[DFT-PBEsol] monoclinic ordered Si0.5Ge2.5N4 (space group Pm), V(N)^{×} center (site 1 of 8), 28-atom cell (remark: doubtful): net spin magnetization integrated over the cell = 0.445 Bohr magnetons, maximum local spin moment = 0.065 Bohr magnetons